First-principles data

## ScTiB4 (P6/mmm), 1 + 1 superlattice
PBEsol results
density of electronic states g(E) within roughly 0.4 eV on either side of the Fermi level: 0.246 states/eV per atom
GH: 239.8 GPa
Young's modulus (Voigt–Reuss–Hill average): 533.9 GPa
C11: 602.5 GPa
C12: 54.19 GPa
C13: 87.79 GPa

## intermetallic Pd10ZnCd (C2/m)
HISS results
density of electronic states g(E) within roughly 0.4 eV on either side of the Fermi level: 0.698 states/eV per atom

## AlB6N4P3 (R3m), +3% biaxial strain in the (0001) plane, other dimensions held
GFN1-xTB (tight binding) results
density of electronic states g(E) within roughly 0.4 eV on either side of the Fermi level: 0.022 states/eV per atom
energy relative to the unstrained structure: 24.64 meV/atom
average in-plane stress (tensile positive): 13.28 GPa

## Sn2CGe (P3m1)
HSEsol+SOC results
density of electronic states g(E) within roughly 0.4 eV on either side of the Fermi level: 0.122 states/eV per atom

## AlB2-type ScB2 (P6/mmm)
LDA results
density of electronic states g(E) within roughly 0.4 eV on either side of the Fermi level: 0.294 states/eV per atom

## Ta2AgF12 (tantalum silver fluoride) (P-1)
rVV10 results
density of electronic states g(E) within roughly 0.4 eV on either side of the Fermi level: 0.231 states/eV per atom

## Mn3B4 (Immm)
HSE06 results
density of electronic states g(E) within roughly 0.4 eV on either side of the Fermi level: 0.218 states/eV per atom
spin polarization near EF: -2.63 %
largest atomic spin magnetic moment: 3.404 μ_B
lab value: ordered moment = 0.44 μB (powder, for Mn, Mn at 4(g) site, neutron diffraction)

## Ca2Rh3Pt2B4 (calcium rhodium platinum boride) (Fmmm)
HSE06 results
density of electronic states g(E) within roughly 0.4 eV on either side of the Fermi level: 0.228 states/eV per atom